Computed values

bare (0001) β-Si₃N₄, intact adsorbed Zr(NEtMe)4, coverage = 0.67/nm2 | r2SCAN on r2SCAN+rVV10 geometries (remark: the surface is metastable, as it has a lower form; partly dissociated, with a bond stretched by over 18%) | shift of the vacuum level by the adsorbate (relative to the adsorbate-free surface): -1.47 eV
Si(100)(2×1) with 0.5 ML OH and 0.5 ML H paired on each dimer, with OH confined to one side of the row, intact adsorbed TaF5, coverage = 0.85/nm2 | r2SCAN on r2SCAN+rVV10 geometries (remark: the surface is metastable, as it has a lower form) | shift of the vacuum level by the adsorbate (relative to the adsorbate-free surface): 0.74 eV
bare anatase TiO2(101), intact adsorbed SiH2I2, coverage 0.86 per nm² | r2SCAN on r2SCAN+rVV10 geometries (remark: at best metastable, as a reacted form is lower) | shift of the vacuum level by the adsorbate (relative to the adsorbate-free surface): -0.60 eV
(1̄11)-oriented monoclinic HfO₂ with a hydroxylated surface holding 2.3 terminal OH, 2.3 bridged OH and 2.3 H₂O per square nanometre, intact adsorbed RuO4, coverage = 0.76/nm2 | r2SCAN on r2SCAN+rVV10 geometries (remark: a bond of the surface opens) | shift of the vacuum level by the adsorbate (relative to the adsorbate-free surface): 0.22 eV
non-crystalline Si₂N₂O with 1.7 NH₂, 3.4 OH and 3.4 NH terminations per nm², reacted CF2 (inserted into a surface Si-N bond), coverage = 0.85/nm2 | r2SCAN on r2SCAN+rVV10 geometries (remark: one small patch, and a learned potential made the glass; the surface is metastable, as it has a lower form; other products may be lower) | shift of the vacuum level by the adsorbate (relative to the adsorbate-free surface): 0.22 eV
clean Ge(100)-p(2×2) surface with asymmetric dimers, adsorbed atomic O, coverage = 0.78/nm2 | r2SCAN on r2SCAN+rVV10 geometries (remark: a bond of the surface opens) | shift of the vacuum level by the adsorbate (relative to the adsorbate-free surface): 0.06 eV
amorphous Al2O3 with 7.2 F per nm², intact adsorbed CO2, coverage 0.90 per nm² | r2SCAN on r2SCAN+rVV10 geometries (remark: one small patch, and a learned potential made the glass; the surface is metastable, as it has a lower form) | shift of the vacuum level by the adsorbate (relative to the adsorbate-free surface): -0.57 eV
clean monoclinic ZrO₂(1̄11) surface, intact adsorbed Cl2, coverage = 0.75/nm2 | r2SCAN on r2SCAN+rVV10 geometries (remark: at best metastable, as a reacted form is lower) | shift of the vacuum level by the adsorbate (relative to the adsorbate-free surface): 0.02 eV